* Ru(C2H5)(CO)* → Ru(CO)* + C2H5* on Ru(0001): RPBE//rev-vdW-DF2 (remark: this method puts whole depositions too far uphill) ΔE of reaction with adsorbates at infinite separation 0.33 eV
* the reaction Ni(CH2CCH2)(Cp)* → Ni(Cp)* + CH2CCH2* on Si-terminated NiSi2(111): rev-vdW-DF2 (remark: this method puts whole depositions too far uphill) ΔE of reaction with adsorbates at infinite separation -0.63 eV